We ran PBEsol on a (110) slab of zircon-type bismuth vanadium tetraoxide (10.3 Å film) and found that its electron affinity (EA) is 5.19 eV.

When a sheet of 2H-SnS2 (P-3m1) (2 layers) is calculated with PBE+D3(BJ), the electron affinity (EA) is 5.20 eV. When SnS2 (P-3m1) is measured, the electron affinity is 4.16 eV (single crystal, 300 K, slight surface contamination, possible band bending, XPS and IPES).

We ran BLYP on a (11-20) slab of AsB4N2P (R3m, #160) (5.9 Å film) and found that its electron affinity (EA) is 3.73 eV.

When a (10-11) slab of GaInO3 (R-3, #148) (8.6 Å film) is calculated with PBEsol, the electron affinity (EA) is 5.24 eV.

When a (010) slab of AlInN2 (Cm, #8) (8.3 Å film) is calculated with SCAN, the electron affinity (EA) is 4.14 eV.

When a (11-20) slab of As2GaIn (P3m1, #156) (6.3 Å film) is calculated with PBE+D3(BJ), the electron affinity (EA) is 4.20 eV.

When a (010) slab of CdSe3Zn2 (Imm2, #44) (18.7 Å film) is calculated with PBE, the electron affinity (EA) is 4.50 eV.

When a (100) slab of GaIn4Sb5 (Imm2, #44) (6.8 Å film) is calculated with WC, the electron affinity (EA) is 4.38 eV.